We ran r2SCAN on TiTaCo4Pt2 (Pmm2) (remark: doubtful) and found that its average DOS within approximately ±0.4 eV of the Fermi level is 0.476 states/eV per atom, its spin polarization around the Fermi energy is -72.41 % and its largest local magnetic moment (spin contribution) is 1.407 μ_B.
When the (100) surface of PdCuGa (I4mm) (7.7 Å film) is calculated with r2SCAN, the workfunction is 4.49 eV.
When ScVP2O8 (No. 12) is calculated with PET-OMat-S (machine-learned potential), the volume is 11.7 A^3/atom.
When Cu incorporated on the Mg sublattice (CuMg) in Mg2Ga5 intermetallic (No. 139) (1 in every 12 substituted) is calculated with AM05, the average DOS within approximately ±0.4 eV of the Fermi level is 0.273 states/eV per atom.
When a neutral La-on-Sr antisite (LaSr) in strontium lanthanum titanium oxide SrLaTi2O6 (No. 31) (40-atom simulation cell, with respect to the elemental phases) is calculated with PBEsol, the E_f is -0.22 eV.
We ran AM05 on a neutral vacancy on the Ag sublattice (VAg) (site 3 of 3) in Ag5Al intermetallic (No. 123) (Ag-rich environment, 24 atoms per supercell) (remark: doubtful: it includes the strain energy of another functional's geometry) and found that its E_f is 1.23 eV.
We ran MS-PBEl on a (001) film of WCr intermetallic (around 12 Å in thickness) and found that its calculated band-gap energy is 0.00 eV.
When a (110) film of Co2AlSi (about 8 Å thick (on the ordered crystal's own axes), with In for the outermost Al) is calculated with HISS, the calculated band-gap energy is 0.00 eV.